When the (001) surface of Al2GeO5 (space group Cmcm) (4.7 Å film) is calculated with PBEsol+D3, the calculated band-gap energy is 2.47 eV.
When CoPt2Al4 (space group R-3m) is calculated with HSEsol+SOC, the calculated band-gap energy is 0.00 eV.
When the (101) face of tetragonal Mg-Ag-Ga compound Mg<sub>4</sub>AgGa<sub>5</sub> (space group No. 123) (6.0 Å thin film) is calculated with r2SCAN meta-GGA, the calculated band-gap energy is 0.00 eV.
When the (100) face of tetragonal Ca-Au-Ga-Al compound CaAu<sub>2</sub>GaAl (space group No. 119) (4.1 Å thin film) is calculated with DFT (PBEsol), the calculated band-gap energy is 0.00 eV.
We ran DFT (PBEsol) on CdHgOSe (space group Pca21) and found that its calculated band-gap energy is 0.00 eV.
When the (100) face of tetragonal GdPt<sub>2</sub>Ge<sub>2</sub> (gadolinium platinum germanide) (space group No. 129) (4.3 Å thin film) is calculated with HSE06 hybrid DFT, the calculated band-gap energy is 0.00 eV.
We ran HSE06 hybrid DFT on the (010) face of monoclinic LaNb<sub>2</sub>O<sub>6</sub> (lanthanum niobium oxide) (space group No. 12) (8.1 Å thin film) and found that its calculated band-gap energy is 1.44 eV.
We ran AM05 on the (100) face of tetragonal Cs<sub>2</sub>RbNbOF<sub>5</sub> (space group No. 107) (6.6 Å thin film) and found that its calculated band-gap energy is 0.00 eV.
When rhombohedral HgB<sub>2</sub>SnO<sub>6</sub> (space group No. 148) is calculated with r2SCAN meta-GGA, the calculated band-gap energy is 2.33 eV.
When the (111) face of cubic Fr<sub>2</sub>PdBr<sub>6</sub> (francium palladium bromide) (space group No. 225) (12.4 Å thin film) is calculated with r2SCAN meta-GGA, the calculated band-gap energy is 1.14 eV.
When tetragonal Co<sub>5</sub>BSi<sub>2</sub> (space group No. 140) is calculated with PBEsol+DMFT, the calculated band-gap energy is 0.00 eV.
We ran HSE06 hybrid DFT on delafossite silver indium oxide (space group No. 166) and found that its calculated band-gap energy is 1.64 eV. As measured, it has a band gap of 1.9 eV (α, delafossite).